DFT results

IrBr3 (space group C2/m)
functional: HSE06
remark: doubtful: it includes the strain energy of another functional's geometry
heat of formation: -0.54 eV/atom
experiment: formation enthalpy -0.359 eV/atom (298 K)

Ti8Ga4CN3 (space group No. 164)
functional: MACE-MPA-0 (machine-learned potential)
heat of formation: -1.13 eV/atom

La4Ni3PdZn2 (space group No. 8)
functional: r²SCAN
heat of formation: -0.42 eV/atom

Sr2Au2Al (space group Fdd2)
functional: HSE06
remark: doubtful: it includes the strain energy of another functional's geometry
heat of formation: -0.63 eV/atom

TiCo3Al2 (space group No. 123)
functional: LDA
remark: doubtful: it includes the strain energy of another functional's geometry
heat of formation: -0.62 eV/atom

Sr3PtAlIn2Sn2 (space group No. 38)
functional: r²SCAN
heat of formation: -0.69 eV/atom

Sr2RhZn (space group No. 160)
functional: HSE06
remark: doubtful: it includes the strain energy of another functional's geometry
heat of formation: -0.39 eV/atom

YNiCu (space group No. 51)
functional: WC
remark: doubtful: it includes the strain energy of another functional's geometry
heat of formation: -0.28 eV/atom

Nb4Ru (space group No. 12)
functional: PBEsol
heat of formation: -0.13 eV/atom

In3AsSSe2 (space group No. 31)
functional: SevenNet-l3i5 (machine-learned potential)
heat of formation: -0.44 eV/atom

CaAl2Si2-type BaMg2As2 (space group P-3m1)
functional: HSE06
heat of formation: -1.10 eV/atom

Hf2TaS3Te3 (space group No. 8)
functional: PET-OMat-S (machine-learned potential)
remark: doubtful: it includes the strain energy of another functional's geometry
heat of formation: -1.01 eV/atom

Al6AsN5 (space group P31m)
functional: PBEsol
heat of formation: -1.18 eV/atom

CaZr4Zn5 (space group No. 123)
functional: MS-B86bl
remark: doubtful: it includes the strain energy of another functional's geometry
heat of formation: -0.26 eV/atom

Hf3ZrAu4In2 (space group Amm2)
functional: r2SCAN+rVV10
heat of formation: -0.55 eV/atom

Ba2PbF6 (space group No. 71)
functional: AM05
remark: doubtful: it includes the strain energy of another functional's geometry
heat of formation: -3.29 eV/atom

Hf4S7Se (space group Cm), sheet, 1 layer
functional: MACE-MPA-0+D3(BJ) (machine-learned potential)
heat of formation: -1.57 eV/atom

ordered Hf0.25Zr0.75TiAs (space group No. 38)
functional: LDA
remark: doubtful: it includes the strain energy of another functional's geometry
heat of formation: -1.05 eV/atom

Ti2IrGe2 (space group No. 128)
functional: PET-MAD-S 1.6 (machine-learned potential)
heat of formation: -0.68 eV/atom

PdAg (space group No. 187)
functional: PBEsol
heat of formation: -0.04 eV/atom

PbHf3O7 (space group P21/m)
functional: r²SCAN
heat of formation: -3.40 eV/atom

Li2MgZrSe4 (space group P2/m)
functional: PBEsol
heat of formation: -1.31 eV/atom

ordered AgInSe1.25S0.75 (space group No. 1)
functional: MS1
remark: doubtful: it includes the strain energy of another functional's geometry
heat of formation: -0.41 eV/atom

CsHIF7 (space group No. 2)
functional: HSE06
heat of formation: -1.94 eV/atom